Simulation summary

r2SCAN+rVV10 gives the etch step *NbF2 + *F → NbF3(g) (the Nb is an adatom, and takes F from the terrace) on F-covered Nb(110) (7.3 F atoms per nm² on the terrace) (cell area 1.23 nm²) a Nb-F separation at the saddle point (bond formed in the reaction) of 2.58 Å, a r‡(Nb-F), shorter of two cleaved bonds of 3.05 Å, a Nb-F distance at the transition state, a bond that the reaction breaks, longer of two of 3.80 Å and a lower-bound estimate of the imaginary harmonic frequency at the transition state of 111 cm⁻¹.